Simulation summary

- AlZnAu$_{2}$Sr (I$\bar{4}$m2): r2SCAN Bader volume averaged over Sr sites 19.0 Å³, Bader volume averaged over Au sites 31.2 Å³, Bader volume averaged over Zn sites 15.5 Å³, Bader volume averaged over Al sites 10.3 Å³
- GaRh$_{3}$CaSi (P$\bar{6}$m2): r2SCAN Bader volume averaged over Ca sites 13.7 Å³, Bader volume averaged over Rh sites 20.3 Å³, Bader volume averaged over Ga sites 13.0 Å³, Bader volume averaged over Si sites 12.0 Å³
- Fr$_{2}$GeSe$_{3}$ (C2/m): r²SCAN+rVV10 Bader volume averaged over Fr sites 44.7 Å³, Bader volume averaged over Ge sites 16.1 Å³, Bader volume averaged over Se sites 41.6 Å³
- CoBe (Pm-3m): r2SCAN Bader volume averaged over Co sites 15.2 Å³, Bader volume averaged over Be sites 1.9 Å³
- GaPtSi (F$\bar{4}$3m): r2SCAN Bader volume averaged over Pt sites 23.1 Å³, Bader volume averaged over Ga sites 12.8 Å³, Bader volume averaged over Si sites 14.1 Å³
- C$_{7}$H$_{16}$F$_{3}$NO$_{3}$S (P$\bar{1}$): r²SCAN+rVV10 Bader volume averaged over C sites 8.1 Å³, Bader volume averaged over H sites 6.3 Å³, Bader volume averaged over O sites 18.4 Å³, Bader volume averaged over N sites 10.0 Å³, Bader volume averaged over S sites 4.8 Å³, Bader volume averaged over F sites 15.4 Å³
- Na3In(PO4)2 (C2/m): r2SCAN Bader volume averaged over Na sites 8.3 Å³, Bader volume averaged over In sites 11.4 Å³, Bader volume averaged over P sites 2.8 Å³, Bader volume averaged over O sites 15.5 Å³
- CoLaB$_{3}$O$_{7}$ (Cmme): r²SCAN+U Bader volume averaged over La sites 17.9 Å³, Bader volume averaged over Co sites 9.1 Å³, Bader volume averaged over B sites 1.2 Å³, Bader volume averaged over O sites 11.5 Å³
- WMoSe4 (Cmm2): r²SCAN+rVV10 Bader volume averaged over W sites 14.3 Å³, Bader volume averaged over Mo sites 13.8 Å³, Bader volume averaged over Se sites 24.5 Å³
- Ga$_{5}$PdSr$_{2}$ (Cmcm): r2SCAN Bader volume averaged over Sr sites 18.8 Å³, Bader volume averaged over Pd sites 28.6 Å³, Bader volume averaged over Ga sites 21.6 Å³
- Ba$_{2}$CdH$_{6}$P$_{4}$O$_{16}$ (P2$_{1}$/c): r2SCAN Bader volume averaged over Ba sites 24.2 Å³, Bader volume averaged over Cd sites 14.5 Å³, Bader volume averaged over H sites 1.3 Å³, Bader volume averaged over P sites 2.8 Å³, Bader volume averaged over O sites 15.9 Å³
- Nb$_{3}$Te$_{4}$Se$_{2}$ (P3m1): r²SCAN+rVV10 Bader volume averaged over Nb sites 15.3 Å³, Bader volume averaged over Te sites 33.4 Å³, Bader volume averaged over Se sites 30.4 Å³
- C$_{10}$H$_{8}$I$_{3}$N$_{2}$Sb (P$\bar{1}$): r²SCAN+rVV10 Bader volume averaged over N sites 14.3 Å³, Bader volume averaged over H sites 6.4 Å³, Bader volume averaged over Sb sites 22.4 Å³, Bader volume averaged over C sites 10.6 Å³, Bader volume averaged over I sites 50.1 Å³
- ThIn$_{2}$Hg$_{2}$I$_{6}$ (C2/m): r²SCAN+rVV10 Bader volume averaged over Hg sites 42.6 Å³, Bader volume averaged over In sites 33.7 Å³, Bader volume averaged over Th sites 23.0 Å³, Bader volume averaged over I sites 48.6 Å³
- C8H5BrN4 (P21/c): r²SCAN+rVV10 Bader volume averaged over C sites 8.5 Å³, Bader volume averaged over H sites 5.9 Å³, Bader volume averaged over N sites 15.2 Å³, Bader volume averaged over Br sites 36.4 Å³
- Ba2Ag3AuBi4 (P-4m2): r²SCAN+rVV10 Bader volume averaged over Ba sites 29.0 Å³, Bader volume averaged over Ag sites 24.0 Å³, Bader volume averaged over Au sites 27.3 Å³, Bader volume averaged over Bi sites 32.5 Å³
- InAu$_{6}$Pt (Amm2): r2SCAN Bader volume averaged over Pt sites 18.5 Å³, Bader volume averaged over Au sites 17.9 Å³, Bader volume averaged over In sites 14.6 Å³
- MgNi6In8 (R-3): r2SCAN Bader volume averaged over Mg sites 6.0 Å³, Bader volume averaged over Ni sites 15.7 Å³, Bader volume averaged over In sites 20.2 Å³
- Ag$_{3}$Dy$_{2}$CsTe$_{5}$ (Cmcm): r²SCAN+rVV10 Bader volume averaged over Cs sites 36.7 Å³, Bader volume averaged over Ag sites 22.9 Å³, Bader volume averaged over Dy sites 17.8 Å³, Bader volume averaged over Te sites 39.5 Å³
- CaPtP (Pmc21): r2SCAN Bader volume averaged over Ca sites 13.2 Å³, Bader volume averaged over Pt sites 24.9 Å³, Bader volume averaged over P sites 21.1 Å³
- Sc$_{3}$Na$_{4}$SbSe$_{8}$ (R$\bar{3}$m): r2SCAN Bader volume averaged over Na sites 9.6 Å³, Bader volume averaged over Sc sites 11.0 Å³, Bader volume averaged over Sb sites 20.7 Å³, Bader volume averaged over Se sites 36.0 Å³
- C10H11Br2CuNO5S (P-1): r²SCAN+rVV10 Bader volume averaged over Br sites 35.2 Å³
- C14H14O3 (P-1): r²SCAN+rVV10 Bader volume averaged over C sites 9.2 Å³, Bader volume averaged over H sites 5.6 Å³, Bader volume averaged over O sites 16.1 Å³
- Ba3AgAu2 (Cmmm): r2SCAN Bader volume averaged over Ba sites 28.1 Å³, Bader volume averaged over Ag sites 35.2 Å³, Bader volume averaged over Au sites 37.0 Å³
- TiCoZn2 (P21/m): r2SCAN Bader volume averaged over Ti sites 10.2 Å³, Bader volume averaged over Co sites 15.1 Å³, Bader volume averaged over Zn sites 14.3 Å³
- SnAuF (C2): r2SCAN Bader volume averaged over Au sites 24.8 Å³, Bader volume averaged over Sn sites 19.1 Å³, Bader volume averaged over F sites 15.0 Å³
- TlAgSO4 (P63): r2SCAN Bader volume averaged over Tl sites 30.2 Å³, Bader volume averaged over Ag sites 22.0 Å³, Bader volume averaged over S sites 3.6 Å³, Bader volume averaged over O sites 15.5 Å³
- ordered Zr$_{0.75}$Ti$_{0.25}$Au (P4mm): r2SCAN Bader volume averaged over Zr sites 16.8 Å³, Bader volume averaged over Ti sites 13.4 Å³, Bader volume averaged over Au sites 22.4 Å³
- Ce(SO4)(OH) (P21/c): r²SCAN+U Bader volume averaged over Ce sites 17.2 Å³, Bader volume averaged over H sites 2.4 Å³, Bader volume averaged over S sites 3.4 Å³, Bader volume averaged over O sites 14.3 Å³
- Zn$_{2}$Pt$_{2}$MgSr (P$\bar{3}$m1): r2SCAN Bader volume averaged over Sr sites 19.6 Å³, Bader volume averaged over Mg sites 5.8 Å³, Bader volume averaged over Pt sites 30.6 Å³, Bader volume averaged over Zn sites 16.3 Å³
- Au$_{3}$CaGe$_{2}$ (C2/m): r2SCAN Bader volume averaged over Ca sites 13.2 Å³, Bader volume averaged over Au sites 22.7 Å³, Bader volume averaged over Ge sites 18.0 Å³
- barium calcium copper silicide BaCaCuSi₃ (Fmmm): r2SCAN Bader volume averaged over Ba sites 25.7 Å³, Bader volume averaged over Ca sites 15.5 Å³, Bader volume averaged over Cu sites 20.5 Å³, Bader volume averaged over Si sites 25.3 Å³